According to DFT (r2SCAN), Si-doped GaSb (F-43m, 5.5×10²⁰ cm⁻³, 3.12% of Sb sites substituted) (periodic impurity array (q = 0), undoped r2SCAN+rVV10 latt. params., w/o SOC) (remark: not checked against measurements) has a dopant-induced VB edge shift (host-core reference) of 0.044 eV, a Bloch spectral weight of the VB edge of 99 %, a projection of the VBM state onto Si of 1.3 %, a host-core-aligned shift of the conduction band minimum (CBM) with doping of 0.044 eV, a conduction-band-edge spectral weight after doping of 99 % and a Si character of the CBM of 1.2 %.
At the LAK on r²SCAN geometries level, Br-doped CdTe (F-43m, 9.0×10²⁰ cm⁻³, 6.25% of Te sites substituted) (periodic impurity array (q = 0), undoped r2SCAN+rVV10 latt. params., w/o SOC) (remark: not checked against measurements) shows a dopant-induced VB edge shift (host-core reference) of -0.109 eV, a Bloch spectral weight of the VB edge of 92 %, a projection of the VBM state onto Br of 0.9 %, a host-core-aligned shift of the conduction band minimum (CBM) with doping of -0.205 eV, a conduction-band-edge spectral weight after doping of 96 % and a Br character of the CBM of 2.0 %.
According to HSE06 on r²SCAN geometries, Al-doped MgZnO2 (Pmc2₁), 6.25% Al_Zn, 1.3×10²¹ cm⁻³ (atomically ordered alloy, neutral dopants on a regular lattice, r2SCAN cell of the dopant-free crystal, SOC off) (remark: not checked against measurements) has a dopant-induced VB edge shift (host-core reference) of -0.040 eV, a Bloch spectral weight of the VB edge of 89 %, a projection of the VBM state onto Al of 0.0 %, a host-core-aligned shift of the conduction band minimum (CBM) with doping of -0.196 eV, a conduction-band-edge spectral weight after doping of 100 % and an Al character of the CBM of 1.2 %.